Calculated properties

| Crystal | Symmetry | System | Theory | Remark | Result |
|---|---|---|---|---|---|
| MgIn2 | Cm, #8 | - | PBEsol | - | calculated energy band gap 0.00 eV |
| Cs5CuSb2 | R-3m, #166 | - | HSE06 | - | a 6.504 Å; cell length c 29.83 Å; ρ 4.430 g/cm³; average nearest-neighbor distance 3.379 Å; average nearest-neighbor distance around Cs (CN = 8) 4.014 Å |
| copper(II) oxide | P42/mmc, #131 | - | MGGAC | - | DOS within ~0.4 eV of E_F 0.567 states/eV per atom |
| BaCo2Ga5 | Immm, #71 | - | N12 | doubtful: it includes the strain energy of another functional's geometry | ΔH_f -0.41 eV per atom |
| Co2Pt2Ni3 | R3m | (11-20) surface, 6.5 Å film | SevenNet-l3i5 (machine-learned potential) | - | surface formation energy 2.07 J/m^2 |
| FeCoPd2Ni5 | Cm, #8 | - | r2SCAN | - | ρ 9.725 g/cm³; average nearest-neighbor distance 2.480 Å; a 10.94 Å; b-axis lattice constant 3.567 Å; cell length c 5.723 Å; angle β between the conventional lattice vectors a and c 108.3 deg |
| HfTaSnS6 | P3m1, #156 | F_S (site 3 of 6), 1 out of 24 | r2SCAN+D3(BJ) | - | substitutional energy -1.66 eV |
| Ga4NAs2Sb | Fmm2 | - | PBEsol | - | volume per atom 20.3 A^3/atom |
| NaAgC2 | P4/mmm | (110) surface, 10.5 Å film | PBEsol+D3(BJ) | - | ionisation energy 5.47 eV |
| MnPt3 | P63/mmc, #194 | Cr_Mn, 16.7% Cr doping | HSE06 | - | DOS within ~0.4 eV of E_F 0.527 states/eV per atom; DOS spin polarization near E_F 3.82 %; total magnetic moment per cell 32.69 μ_B; highest spin moment of any atom 4.376 μ_B |
| NiPtLi12 | P2/m, #10 | - | PBEsol | - | volume per atom 15.6 A^3/atom |
| Mg4Pd3 | R-3 | Ag substituting for Pd, 1 in 12 | PET-OMat-S (machine-learned potential) | - | substitutional energy 0.95 eV |
| W7Ag | Cmmm, #65 | (0 1 0) facet, 6.6 Å thick layer | vdW-DF3-opt1 | - | DOS within ~0.2 eV of E_F 0.853 states/eV per atom |
| Ga4Al3P4As3 | R3m | neutral As-on-Ga antisite (site 3 of 4), 42-atom cell | r2SCAN | - | mean outward displacement of first-shell atoms from the defect site 0.135 Å; displacement d_max of the most displaced host atom 0.145 Å |
| Ru2IrNiAl4 | Pmm2, #25 | - | HSE06 | - | calculated energy band gap 0.00 eV |
| LaScZn2 | P4/mmm, #123 | (1 1 0) facet, 9.7 Å thick layer | r2SCAN | - | average nearest-neighbor distance 2.886 Å; slab thickness between the outermost nuclei 7.689 Å; closest atom–atom distance 2.757 Å |